Compound, Space group, System, Functional, Remark, Result, measured
LaAg2, Imma, -, PBE, -, formation energy from the elements -0.31 eV atom⁻¹, -
Ta2BTe2, P-3m1, -, r2SCAN+rVV10, -, mean atomic volume 20.5 Å^3/atom, -
tungsten trioxide (WO3), R-3c, -, r2SCAN, -, D_calc 7.37 g cm⁻³; energy relative to competing phases 40 meV atom⁻¹; cohesive energy per atom 6.40 eV atom⁻¹, "WO3 (P21/c): density = 7.16 g/cm³ (crystalline, approximate), cohesive energy = 2439.8 kJ/mol (standard enthalpy of atomisation at 298 K)"
BaSi5PN9, Cm, "gap: G0W0, wavelength: 589, thickness: 500", "r2SCAN with independent particles and G0W0's gap, where absorption reaches 1 per μm", "by direct transitions alone, 0.44 eV above the indirect gap", threshold energy hν for an absorption coefficient of 1 per micron 6.47 eV, -
TlPd2Gd2, P4/mbm, -, r2SCAN, -, calculated band gap 0.00 eV, -
cesium tin fluoride (CsSnF3), P2_13, -, PBE, -, formation energy from the elements -2.49 eV atom⁻¹, -
KYMgCl6, P312, -, r2SCANh, -, formation energy from the elements -2.35 eV atom⁻¹, -
TiHfSe4, P2/m, -, r2SCAN+rVV10, -, formation energy from the elements -1.41 eV atom⁻¹, -